First-principles data

Formula & Symmetry & System & Theory & Remark & Result & observed \\
\hline
rock-salt TiN & Fm-3m, #225 & - & r²SCAN+rVV10 & - & Poisson's ratio (Voigt–Reuss–Hill average) 0.236; longitudinal wave velocity of the polycrystalline aggregate 10.14 km s⁻¹; polycrystalline shear wave velocity 5.960 km s⁻¹; Debye temperature Θ_D from the average sound velocity 931.0 K & Poisson's ratio = 0.19 (polycrystal, 298 K), longitudinal speed of sound = 9.4 km/s (Brillouin scattering), transverse speed of sound = 5.72 km/s (Brillouin scattering), Debye temperature = 636 K (B1, calorimetric, computed per mole of metal atoms only, low-temperature specific heat) \\
LiZrNbCu & Pmm2, #25 & (0 1 0) facet, 10.9 Å slab & DFT (r2SCAN) & - & E_vac − E_F 3.9 eV & - \\
Si₅C₃Ge₂ & Cm, #8 & neutral V_{Si} center (site 5 of 5), 30-atom supercell, referenced to the pure elements & DFT (PBEsol) & doubtful: it includes the strain energy of another functional's geometry & E_form 0.3 eV & - \\
In₄GaP₂Sb₃ & Cm, #8 & neutral V_{P} center (next to 4 In), 30-atom supercell, referenced to the pure elements & PET-MAD-S 1.6 (machine-learned potential) & - & E_form 2.5 eV & - \\
PdSn₄ & Ccce, #68 & (1 1 0) facet, 8.6 Å slab & DFT (PBE) & - & surface energy per unit area 0.5 J m⁻² & - \\
Fe₄Ni & C2/m, #12 & (1 0 0) facet, 11.6 Å slab & DFT (PBE) & - & density of states N(E) averaged over approximately E_F ± 0.2 eV 0.985 states/eV per atom; DOS spin polarization near E_F -61.89 %; largest single-site spin moment (m_max) 2.849 μB & - \\
kyanite (Al₂SiO₅) & - & neutral V_{O} center (site 9 of 10), 32-atom supercell, referenced to the pure elements & MACE-MPA-0 (machine-learned potential) & - & E_form 6.6 eV & - \\
TaNBr & P3m1, #156 & - & PBE+D3(BJ) & - & heat of formation -0.5 eV atom⁻¹ & - \\